First-principles data

elementary reaction Ir(acac)3(ads) → Ir(acac)2(ads) + acac(ads) on the Ir(111) surface, acac: acetylacetonate
functional: harmonic transition-state theory on RPBE//rev-vdW-DF2
remark: the barrier may be far too high, as the path may not begin at the reactant's lowest pose; DFT didn't follow the whole path; the reactant is unbound in this method, so this means little
log10 of the forward rate constant in s⁻¹ (200 °C): 0.4
log10 of the forward rate constant in s⁻¹ (300 °C): 2.8
log10 of the forward rate constant in s⁻¹ (400 °C): 4.5

the reaction NH2NH* → NH2N* + H* on Mo(110)
functional: harmonic transition-state theory on RPBE//rev-vdW-DF2
log10 of the forward rate constant in s⁻¹ (200 °C): 3.7
log10 of the forward rate constant in s⁻¹ (300 °C): 5.4
log10 of the forward rate constant in s⁻¹ (400 °C): 6.6
log10 of the backward rate constant in s⁻¹ (300 °C, per site at unit coverages): -1.2

surface reaction CH<sub>3</sub>CH<sub>2</sub>O_ads → CH<sub>3</sub>CHO_ads + H_ads on single-crystal W(110)
functional: harmonic transition-state theory on optB88-vdW//rev-vdW-DF2
remark: the same calculation in rev-vdW-DF2 missed its lab check on barriers
log10 of the forward rate constant in s⁻¹ (200 °C): 4.6
log10 of the forward rate constant in s⁻¹ (300 °C): 6.1
log10 of the forward rate constant in s⁻¹ (400 °C): 7.1
log10 of the backward rate constant in s⁻¹ (300 °C, per site at unit coverages): 3.6

the reaction Ru(CH2C(CH)CH2)(CO)3* → Ru(CO)3* + CH2C(CH)CH2* on Ru(10-15)
functional: harmonic transition-state theory on RPBE//rev-vdW-DF2
remark: the barrier may be too low, as DFT didn't follow the whole path
log10 of the forward rate constant in s⁻¹ (200 °C): 7.1
log10 of the forward rate constant in s⁻¹ (300 °C): 8.1
log10 of the forward rate constant in s⁻¹ (400 °C): 8.8
log10 of the backward rate constant in s⁻¹ (300 °C, per site at unit coverages): 3.4

the reaction SiCl2SiCl3* → SiCl3* + SiCl2* on Si-terminated tetragonal MoSi2(112)
functional: harmonic transition-state theory on r2SCAN+rVV10//rev-vdW-DF2
remark: the same calculation in rev-vdW-DF2 missed its lab check on barriers; only an estimate, as no saddle converged
log10 of the forward rate constant in s⁻¹ (200 °C): 5.2
log10 of the forward rate constant in s⁻¹ (300 °C): 6.4
log10 of the forward rate constant in s⁻¹ (400 °C): 7.3
log10 of the backward rate constant in s⁻¹ (300 °C, per site at unit coverages): 1.5

Al(CH<sub>3</sub>)<sub>2</sub>Cl<sub>2</sub>* dissociation to Al(CH<sub>3</sub>)Cl<sub>2</sub>* + CH<sub>3</sub>* on RuAl(100)-Al
functional: harmonic transition-state theory on optB88-vdW//rev-vdW-DF2
remark: the same calculation in rev-vdW-DF2 missed its lab check on barriers
log10 of the forward rate constant in s⁻¹ (200 °C): 11.0
log10 of the forward rate constant in s⁻¹ (300 °C): 11.6
log10 of the forward rate constant in s⁻¹ (400 °C): 11.9
log10 of the backward rate constant in s⁻¹ (300 °C, per site at unit coverages): 7.2

bond-breaking step that turns adsorbed PF<sub>2</sub> into adsorbed PF plus fluorine adatom on Al/Ni-terminated NiAl(110)
functional: harmonic transition-state theory on optB88-vdW//rev-vdW-DF2
remark: the same calculation in rev-vdW-DF2 missed its lab check on barriers
log10 of the forward rate constant in s⁻¹ (200 °C): 11.5
log10 of the forward rate constant in s⁻¹ (300 °C): 11.6
log10 of the forward rate constant in s⁻¹ (400 °C): 11.7
log10 of the backward rate constant in s⁻¹ (300 °C, per site at unit coverages): 3.3

the reaction cyclo[CH(SiI3)CHCHCHCH]* → (Cp)* + SiI3* on Si-terminated IrSi(011) (axes b < a < c)
functional: harmonic transition-state theory on RPBE//rev-vdW-DF2
log10 of the forward rate constant in s⁻¹ (200 °C): 2.2
log10 of the forward rate constant in s⁻¹ (300 °C): 4.4
log10 of the forward rate constant in s⁻¹ (400 °C): 5.9
log10 of the backward rate constant in s⁻¹ (300 °C, per site at unit coverages): -2.2
log10 of the reaction probability per collision from the gas (300 °C): -12.1

bond scission in Ta(NH)Br<sub>4</sub>* to give TaBr<sub>4</sub>* and NH* on the N-terminated ε-TaN(10-11) slab
functional: harmonic transition-state theory on optB88-vdW//rev-vdW-DF2
remark: the same calculation in rev-vdW-DF2 missed its lab check on barriers; the barrier may be too low, as DFT didn't follow the whole path
log10 of the forward rate constant in s⁻¹ (200 °C): 1.6
log10 of the forward rate constant in s⁻¹ (300 °C): 3.5
log10 of the forward rate constant in s⁻¹ (400 °C): 4.8
log10 of the backward rate constant in s⁻¹ (300 °C, per site at unit coverages): -1.3

reaction CN* → C* + N* on Ni/Si-terminated NiSi(010) (axes b < a < c)
functional: harmonic transition-state theory on r2SCAN+rVV10//rev-vdW-DF2
remark: the same calculation in rev-vdW-DF2 missed its lab check on barriers
log10 of the forward rate constant in s⁻¹ (200 °C): -7.6
log10 of the forward rate constant in s⁻¹ (300 °C): -4.0
log10 of the forward rate constant in s⁻¹ (400 °C): -1.5
log10 of the backward rate constant in s⁻¹ (300 °C, per site at unit coverages): -9.1

reaction Mo(C6H6)* → Mo* + C6H6* on Mo/N-terminated β-Mo2N(001)
functional: harmonic transition-state theory on RPBE//rev-vdW-DF2
remark: DFT didn't follow the whole path
log10 of the forward rate constant in s⁻¹ (200 °C): 0.1
log10 of the forward rate constant in s⁻¹ (300 °C): 2.1
log10 of the forward rate constant in s⁻¹ (400 °C): 3.5
log10 of the backward rate constant in s⁻¹ (300 °C, per site at unit coverages): 5.9

Langmuir–Hinshelwood step Al(CH<sub>3</sub>CH(CH<sub>2</sub>)CH<sub>3</sub>)2* + TiCl<sub>4</sub>* → Al(CH<sub>3</sub>CH(CH<sub>2</sub>)CH<sub>3</sub>)2Cl* + TiCl<sub>3</sub>* on the Al-terminated Al<sub>3</sub>Ti(110) slab
functional: harmonic transition-state theory on optB88-vdW//rev-vdW-DF2
remark: the same calculation in rev-vdW-DF2 missed its lab check on barriers; further bonds break past the saddle
log10 of the forward rate constant in s⁻¹ (200 °C, per site at unit coverages): 6.1
log10 of the forward rate constant in s⁻¹ (300 °C, per site at unit coverages): 7.2
log10 of the forward rate constant in s⁻¹ (400 °C, per site at unit coverages): 7.9
log10 of the backward rate constant in s⁻¹ (300 °C, per site at unit coverages): 9.9